First-principles data

Ta2Nb5 (C2/m), Sn substitutional on Nb (next to 9 Nb and 5 Ta), substituted fraction x = 1/20 by r2SCAN+SOC => density of electronic states g(E) within roughly 0.4 eV on either side of the Fermi level 1.160 states/eV per atom
TaNbMoRh (F-43m) by DFT-PBEsol => density of electronic states g(E) within roughly 0.4 eV on either side of the Fermi level 0.890 states/eV per atom
Ba2Pd6AlB (C2/m), neutral Ba-site vacancy, calculated in a cell of 30 atoms by DFT-PBEsol => density of electronic states g(E) within roughly 0.4 eV on either side of the Fermi level 0.353 states/eV per atom
Ta4InC2As (P-6m2), Sb substitutional on As, substituted fraction x = 1/4 by r2SCAN+SOC => density of electronic states g(E) within roughly 0.4 eV on either side of the Fermi level 0.370 states/eV per atom